First-principles data

- B diffusion into the Rh(110) surface, boron at 1.6 atoms per nm², moving from its lowest energy minimum at depths up to 2.15 Å to its lowest at depths of 2.15 to 4.3 Å: rev-vdW-DF2 (remark: not checked against measurements; a host atom moved far off its site) overall activation barrier Ea (not ZPE-corrected) 2.11 eV, ΔZPE‡ 0 eV, preexponential factor A at 300 °C 4.6e+12 s⁻¹
- bare β-Mo2N(001), ordered monolayer of the thiol C4H10S (R-SH → RS* + ½ H2, R = butyl), areal density 3.69 nm⁻², 2-molecule supercell: rev-vdW-DF2 (remark: not checked against measurements; r2SCAN+rVV10's magnetism here may be an artefact; the uncoated surface has a lower, rebuilt form) grafting energy per molecule from the vapour onto the ungrafted surface (favourable when negative) -2.43 eV, monolayer formation energy per unit area from the uncoated surface and the gas (negative if favourable) -9.0 eV/nm²
- near-interface O interstitial in Si4O5N2/Si(001), 5.4 Å into the Si from interface 1, bonded to 2 Si at charge 0: HSE06 hybrid DFT (remark: one site in one model) net spin magnetic moment in charge state 0 0.00 Bohr magnetons, d_min of the O atom (bond to Si, q = 0) 1.620 Å, intrinsic atomic orbital charge, O atom, q = 0 -0.91 e
- 2H-MoS2, N-for-S substitution (NS), total magnetic moment 1 μB for q = 0 and 0 μB for q = -1: r2SCAN meta-GGA (remark: depends on the cell's size; from an extrapolated curve; such barriers missed their lab check, and real ones can be far lower) classical hole capture barrier at charge -1 from the configuration coordinate diagram 0.29 eV
- hydroxylated α-cristobalite SiO2(101) (single silanols, 4.9 OH/nm²), loss peak (mostly the O-H stretch of weakly hydrogen-bonded OH bonded to Si; the lower in wavenumber of 2 such) in the infrared difference spectrum (after less before, reacting groups only, field normal to the surface, 20 cm-1 line width) of the step O-SiMe3* + HfCl4 → O-HfCl3* + SiMe3Cl (earlier: SiMe3(NMe2) binds at O-H and loses NMe2 as HNMe2), cell area 1.6 nm²: r²SCAN+rVV10 (remark: not checked against measurements; the product may have lower forms) per-cell reduction in infrared intensity IIR, from peak height as a single-line equivalent 15 km/mol
- amorphous Ga-Zn mixed oxide with a molar Ga-to-Zn ratio of 5:1, O atom (neighbours Ga at 1.79 Å (which has 3 O), Ga at 1.82 Å (4 O), Zn at 2.08 Å (5 O); 3.11 Å from the defect) at an O vacancy with one H 2.2 Å away (charge 0; as H on metal; the missing O was bonded to 2 Ga and 1 Zn; the metals nearest to the vacant site are Ga at 1.8 Å, Ga at 2.0 Å, Zn at 2.4 Å, Ga at 3.1 Å and Ga at 3.1 Å): LAK on r²SCAN geometries (remark: not checked against measurements; a learned potential made the glass; this form is never the stable one in HSE06) ¹⁷O isotropic hfcc -13.8 MHz, smallest-magnitude ¹⁷O A-tensor principal component -1.4 MHz, principal ¹⁷O hyperfine coupling constant of intermediate magnitude -1.9 MHz, ¹⁷O HFC tensor principal value of greatest magnitude -38.1 MHz
- beta-Ga2O3 in C2/m, S on O's site next to a vacancy of Ga, on the Ga site with 4 O neighbours at a mean 1.84 Å and the O site with 3 Ga neighbours at a mean 1.87 Å, net spin 0 μB at charge +1 and 1 μB at charge 0: DD-r²SCAN (remark: one charge is never the lowest (negative U); the same atoms are lower as another defect; a lower electronic state was found; it has rearranged away from the named sites; the host also self-traps holes; such barriers missed their lab check, and real ones can be far lower) classical hole capture barrier at charge 0 from the configuration coordinate diagram 0.75 eV
- baddeleyite-type HfO2, pair made of a Sn-for-Hf substitution and an interstitial Li atom (Sn_Hf–Li_i), minimum-energy configuration at every charge state: HSE06 hybrid DFT (remark: not checked against measurements) E_f(strained) − E_f(unstrained) for q = -1 at EF = E_VBM, hydrostatic ΔV/V0 = -1.5% 331 meV, E_f(strained) − E_f(unstrained) for q = -1 at EF = E_VBM, hydrostatic ΔV/V0 = +1.5% -319 meV, E_form(ε_biax = -2%) − E_form(ε_biax = 0), (001) plane, q = -1, EF = EV 561 meV, E_form(ε_biax = +2%) − E_form(ε_biax = 0), (001) plane, q = -1, EF = EV -575 meV, ΔE^f (q = -1, EF = Ev, σ ∥ [100], ε = -1%) 122 meV, ΔE^f (q = -1, EF = Ev, σ ∥ [100], ε = +1%) -126 meV
- zinc-blende CdTe in F-43m, Ge-for-Te substitution (GeTe), at the chemical-potential limit giving the lowest formation energy, Δμ(Ge) = 0 eV, Δμ(Te) = -1.03 eV (elemental references): r²SCAN+rVV10 with HSE06 band edges (remark: an unsure finite-size correction; not checked against measurements) formation energy (charge +4, Fermi level at VBM) 1.71 eV
- Ta replacing Si at the coincidence heterointerface of the tetragonal polymorph of MoSi2, (110) face, and the Ti-terminated (111) face of TiN, substituting on the most compressed Si site, one solute atom per 0.71 nm², matched at 4:9 surface cells, rotated by 0.1°, TiN strained by 0.9% and 0.6%: r2SCAN meta-GGA (remark: not checked against measurements; an idealized interface, with no sites tried inside the TiN) ΔE_seg from a substitutional site in bulk MoSi2 (negative = attractive) -0.03 eV
- fivefold site of GaF3(01-12), reaction Ga(dmae)2* + F* + Hdmae(g) → Ga(dmae)3* + HF(g) (dmae = 2-dimethylaminoethoxide) at a top Ga atom (originally bonded to 5 F), 2.01 nm² surface cell: rev-vdW-DF2//r²SCAN+rVV10 (remark: not checked against measurements; a state may be metastable) ligand-uptake reaction energy -0.12 eV
- layered hexagonal phase of AlN containing beryllium at 4.17% and titanium at 4.17% of the cation sites, constrained to stay flat, relaxed lattice parameters and positions (zero stress), one Al44Be2Ti2N48 SQS, no configurational averaging: HSE06 on r²SCAN+rVV10 geometries (remark: not checked against measurements) ΔE relative to wurtzite 191.8 meV per formula unit